Formula, Case, Theory, Remark, Result
α-cristobalite SiO2(101) with 4.9 single silanols per nm², "C atom (in C6H17HfN2Se; bonded to 3 H and N; one of 2 alike) of the adsorbed product of the step O-Hf(NEtMe)3* + H2Se → O-Hf(NEtMe)2(SeH)* + HNEtMe (earlier: Hf(NEtMe)4 binds at O-H and loses NEtMe as HNEtMe), coverage 0.61 per nm²", r2SCAN ΔSCF on r2SCAN+rVV10 geometries, "its lab check passed, but had no case like this; the product may have lower forms", "core-level C 1s binding energy (from the vacuum level of the adsorbate-free surface, calibrated to one measured line) 290.60 eV"
O(2×2)/Ru(0001) surface with hcp-site O at 1/4 ML coverage, "C atom (bonded to H, 2 C and Ru; one of 7 alike) of intact adsorbed Ru(EtCp)2, θ = 0.99 nm⁻²", r2SCAN ΔSCF on r2SCAN+rVV10 geometries, "its lab check passed, but had no case like this; the hole is probably overscreened in this small cell", "core-level C 1s binding energy (from the Fermi level, calibrated to one measured line) 284.69 eV"
a-Al2O3 (7.2 OH/nm²), "C atom (bonded to O and 2 C; C-O 1.27 Å, C-C 1.39 to 1.54 Å) of intact adsorbed hexafluoroacetylacetone (enol), θ = 0.90 nm⁻²", r2SCAN ΔSCF on r2SCAN+rVV10 geometries, "its lab check passed, but had no case like this; one small patch, and a learned potential made the glass; the surface is metastable, as it has a lower form; less sure, as electrons probably drifted into a level that the hole pulls down", "core-level C 1s binding energy (from the vacuum level of the adsorbate-free surface, calibrated to one measured line) 293.37 eV"